| Formula | Symmetry | Case | Functional | Result |
|---|---|---|---|---|
| In3Al5P6As2 | Pm | - | r²SCAN | a-axis length 6.966 Å; cell parameter along the b axis 4.020 Å; unit-cell parameter c 13.30 Å |
| AgZnVO4 | I-4 | - | DFT-LDA | average electron effective mass 0.85 m₀ |
| Pt$_{2}$WGe$_{3}$ (010) surface | Pmc2$_{1}$ | film 9.3 angstroms in thickness | GGA-PBEsol | electron work function 4.68 eV |
| SnWS$_{4}$ | Pmmn | ultrathin sheet, 2-layer | optB86b-vdW | electron work function 6.05 eV |
| Sn3Ge11 | R3m | In substituting for Sn (site 2 of 3), 1 in 9 | r²SCAN | density of states within about 0.4 eV of the Fermi energy 0.096 states/eV per atom |
| CuAg$_{9}$ (110) surface | Pmmm | film 4.6 angstroms in thickness | r2SCAN+D3(BJ)-ATM | density of states within about 0.2 eV of the Fermi energy 0.265 states/eV per atom |
| HfSrO$_{3}$ | R$\bar{3}$c | neutral Sr vacancy (V$_\text{Sr}$), 30-atom supercell | r²SCAN | total spin moment per cell 2 μ_B |
| W$_{2}$VGeSi$_{5}$ | I4mm | neutral Si antisite on the Ge site (Si$_\text{Ge}$), 36-atom supercell | HSEsol | density of states within about 0.4 eV of the Fermi energy 0.205 states/eV per atom |